Crystal & Space group & Method & Result \\
\hline
Ag2(NO3)Br & Pnma & r2SCAN+SOC & magnitude of the valence-band spin splitting 0.00 meV; spin-splitting coefficient α_VB 0.00 eV Å; conduction-band spin splitting 0.00 meV; spin-splitting coefficient α_CB 0.00 eV Å \\
cubic Bi2Ca6NS & #225 & r2SCAN+rVV10 & nearest-neighbour bond length d(Ca–N) 2.38 angstrom; nearest-neighbour bond length d(Ca–S) 2.70 angstrom; nearest-neighbour bond length d(Ca–Bi) 3.59 angstrom \\
tetragonal In3Ir & #136 & DFT-r2SCAN & Ir 5d partial density of states at the Fermi level per eV per Ir atom 0.22; In 5s partial density of states at the Fermi level per eV per In atom 0.027; In 5p partial density of states at the Fermi level per eV per In atom 0.14 \\
hexagonal SnFe3Ge2 & #191 & DFT-HSE06 & calculated band gap 0.0 eV \\
monoclinic Ga8AuPd2 & #12 & DFT-r2SCAN & reflectivity at 450 nm 70 %; reflectivity at 550 nm 71 %; reflectivity at 633 nm 71 %; reflectivity at 650 nm 70 % \\
orthorhombic BiRhSe3O9 & #19 & DFT-r2SCAN & calculated band gap 1.9 eV \\
monoclinic titanium(III) metaphosphate & #9 & r2SCAN+U & splitting between the top valence band and the next same-spin band 0.00 eV; absolute energy difference between the majority- and minority-spin VBMs 2.86 eV \\
rhombohedral ZnCo3Zr2 & #166 & DFT-r2SCAN & reflectivity at 450 nm 56 %; reflectivity at 550 nm 57 %; reflectivity at 633 nm 59 %; reflectivity at 650 nm 59 % \\